At the LDA level, N-phase NbNaO<sub>3</sub>(11-20) (thickness t = 8.1 Å) shows an ionisation energy of 7.48 eV.